First-principles data

compound & space group & method & result \\
\hline
C10H8Cl2CuN2 & P-1 & r²SCAN+rVV10 & nearest neighbours (H–C) 1.08 Å; nearest neighbours (N–C) 1.33 Å; nearest neighbours (N–Cu) 2.02 Å; nearest neighbours (Cu–Cl) 2.26 Å \\
olivine-type LiNiPO$_{4}$ & - & r²SCAN+U & nearest neighbours (P–O) 1.52 Å; nearest neighbours (Ni–O) 2.04 Å; nearest neighbours (Li–O) 2.08 Å \\
RbLiPuCl$_{5}$ & C2/c & r²SCAN+U & nearest neighbours (Li–Cl) 2.38 Å; nearest neighbours (Pu–Cl) 2.72 Å; nearest neighbours (Rb–Cl) 3.23 Å \\
Ca$_{8}$SnBi$_{5}$ & I$\bar{4}$ & r²SCAN+rVV10 & nearest neighbours (Ca–Bi) 3.20 Å; nearest neighbours (Ca–Sn) 3.31 Å \\
RbCuCl3 & C2/c & r²SCAN+U & nearest neighbours (Cu–Cl) 2.28 Å; nearest neighbours (Rb–Cl) 3.35 Å \\
CsAgZnS$_{2}$ & Cmme & r²SCAN+rVV10 & nearest neighbours (Ag–S) 2.37 Å; nearest neighbours (Zn–S) 2.37 Å; nearest neighbours (Cs–S) 3.55 Å \\
Ag$_{5}$IO$_{6}$ & R$\bar{3}$c & r²SCAN & nearest neighbours (I–O) 1.91 Å; nearest neighbours (Ag–O) 2.20 Å \\
Rb$_{5}$AuO$_{2}$ & Cmcm & r²SCAN+rVV10 & nearest neighbours (Rb–O) 2.61 Å; nearest neighbours (Rb–Au) 3.45 Å \\
Ga$_{3}$Bi & P4mm & r²SCAN & nearest neighbours (Ga–Ga) 2.72 Å; nearest neighbours (Ga–Bi) 2.99 Å \\
C$_{13}$H$_{8}$O$_{3}$S & C2/c & r²SCAN+rVV10 & nearest neighbours (C–H) 1.08 Å; nearest neighbours (C–O) 1.22 Å; nearest neighbours (C–C) 1.38 Å; nearest neighbours (O–S) 1.45 Å \\
Ti3P-type Ta$_{3}$Ge & - & r²SCAN & nearest neighbours (Ta–Ge) 2.60 Å \\
RbTlSnBr$_{4}$ & I4mm & r²SCAN+rVV10 & nearest neighbours (Sn–Br) 2.80 Å; nearest neighbours (Tl–Br) 3.01 Å; nearest neighbours (Rb–Br) 3.30 Å \\